Simulation summary

Within r2SCAN, Rh3In2Se2 (R-3m) is found to have an imaginary part of the dielectric constant due to interband transitions at 3 eV of 11 and an imaginary part of the dielectric constant due to interband transitions at 5 eV of 7.4.